Calculated properties

Hf2ZrW3N6 (P-62m); LDA; cell volume per atom 11 Å3/atom